{"formula": "reaction SiFN(CH3)2* → N(CH3)2* + SiF* on C54-TiSi2(131)", "xc": "non-spin-polarized r2SCAN+rVV10//rev-vdW-DF2", "remark": "the same calculation in rev-vdW-DF2 missed its lab check; these minima needn't be the lowest", "Ea (forward, from the last local minimum before the TS) [eV]": 0.407, "ETS − E(local minimum just after the TS) [eV]": 0.037}